Crystal	System	Method	Remark	Ionisation potential at the positive polar surface [eV]	VBM depth below the vacuum level of the negative polar face [eV]	Electron affinity χ of the positively poled surface [eV]	E_vac − E_CBM at the negative polar face [eV]	Calculated band gap (counting any surface states) [eV]
free-standing (111) slab of polar orthorhombic (Pca21) ZrO2 with 6 cation layers	polar axis c, 1 × (OH⁻ on +P face, H⁺ on −P face) per 46 Å² cell, 2 Al on Zr sites and 1 O vacancy per cell, dopants in the outermost cation plane on the negative side	r2SCAN+rVV10	not checked against measurements; includes a lasting rearrangement of the host; sensitive to the arrangement of H; the k-mesh can miss a band edge	6.53	6.98	2.60	3.06	3.93